First-principles data

Task: estimate the r2SCAN meta-GGA result for BaCdAsF (P4/nmm) (on the lattice of BaCdSbF).
Answer: calculated smallest direct gap 1.090 eV

Q: What does DFT-LDA give for TaSn2S2Se4 (C2/m) (+2.25% shear strain between [010] and [100])?
A: The calculated band gap E_g is 0.00 eV.

Task: estimate the TM result for In3GaP3Sb (Cm) (remark: doubtful: it includes the strain energy of another functional's geometry).
Answer: formation enthalpy -0.10 eV/atom

Q: What does AM05 give for V2RhNi (P4/mmm)?
A: The average DOS within approximately ±0.2 eV of the Fermi level is 1.159 states/eV per atom and the mean Fermi velocity ⟨v_F⟩ is 3.216 10⁵ m/s.

Task: estimate the DFT (PBEsol) result for In3Ga4AlAs8 (Pm) (+2% biaxial strain in the (010) plane, other dimensions held).
Answer: strain energy per atom 8.732 meV atom⁻¹ and ⟨σ_∥⟩ (tension positive) 2.798 GPa

Q: What does r2SCAN meta-GGA give for WSb4 (C2/c)?
A: The average Sb-site bond length (4 nearest neighbors) is 2.822 Å.

Experiment gives unstrained GeO2 (rutile structure, P42/mnm) a density of 6.279 g/cm³ (298 K).
Task: estimate the HSE06 hybrid DFT result for alpha-PbO2-type GeO2 (-2% biaxial strain in the (010) plane).
Answer: unit-cell edge length a 4.221 Å, cell parameter along the b axis 5.406 Å, unit-cell parameter c 4.666 Å, theoretical density 6.528 g/cm³, average nearest-neighbour interatomic distance 1.843 Å and min. Ge–1NN distance 1.843 Å

Task: estimate the HSE06+D3(BJ) result for C2H12F6N6Ti (C2/m) (at 4 GPa) (remark: without LO-TO splitting).
Answer: highest optical phonon frequency at Γ 3638 cm^-1

Task: estimate the DFT (PBEsol) result for RbNaCdTe2 (Cm).
Answer: total energy with respect to the I-4m2-ordered phase 7.854 meV atom⁻¹

Task: estimate the r2SCAN meta-GGA result for Sr2HfSbO6 (P2_1/c).
Answer: average Sb-site bond length (6 nearest neighbors) 2.131 Å

Q: What does SevenNet-0 (machine-learned potential) give for Y4SiO8 (C2/m)?
A: The V/N is 14.1 Å³/atom.

Q: What does r2SCAN meta-GGA give for Ca2TaO3 (Immm)?
A: The average DOS within approximately ±0.2 eV of the Fermi level is 0.397 states/eV per atom.

Task: estimate the PET-OMAD-S (machine-learned potential) result for CsInCdCl6 (P312) (on the lattice of CsGaCdCl6).
Answer: bulk modulus 22 GPa

Task: estimate the HSE06 hybrid DFT result for Cd2PtO4 (Cmmm) (remark: doubtful).
Answer: calculated band gap E_g 1.72 eV

Q: What does DFT (PBEsol) give for FeCoPd6 (P4/mmm)?
A: The net spin moment is 0.90 μB per atom.

Q: What does DFT (PBEsol) give for Y6Sc2O (Fm-3m)?
A: The V/N is 25.7 Å³/atom.

Task: estimate the r2SCAN meta-GGA result for Ti4FeAl2O (P-3m1).
Answer: average DOS within approximately ±0.2 eV of the Fermi level 0.717 states/eV per atom, spin polarization ratio near the Fermi energy 9.47 % and largest single-site spin moment (m_max) 2.037 μB

Q: What does SevenNet-l3i5 (machine-learned potential) give for LaYSi2O7 (C2/c) (C2 order with 33% unlike pairs)?
A: The v_t (polycrystal) is 3.235 km s⁻¹ and the Debye temperature from elastic wave velocities is 446.6 K.

Q: What does r2SCAN meta-GGA give for Zn2SnGeO6 (R3)?
A: The formation enthalpy is -1.75 eV/atom.

Q: What does HSE06 hybrid DFT give for Ca2Ti2SnO8 (C2/m) (+3% uniaxial strain along [001], other dimensions held)?
A: The calculated band gap E_g is 4.69 eV.

Task: estimate the r2SCAN meta-GGA result for B2 PuS.
Answer: Debye temperature from elastic wave velocities 245.2 K

Task: estimate the r2SCAN meta-GGA result for orthorhombic CsPbBr3 (-2.4% uniaxial strain along [010], other dimensions held).
Answer: median optical excitation energy 6.433 eV, strain energy per atom 2.214 meV atom⁻¹ and stress along the uniaxial loading direction (positive for tension) -0.707 GPa

Task: estimate the optB86b-vdW result for Pd4Ag2ZnHg (P4/mmm).
Answer: average DOS within approximately ±0.2 eV of the Fermi level 0.259 states/eV per atom

Q: What does HSE06 hybrid DFT give for La3AsS3 (P2_1/m)?
A: The min. La–1NN distance is 2.736 Å and the longest La bond length in the first coordination shell is 3.168 Å.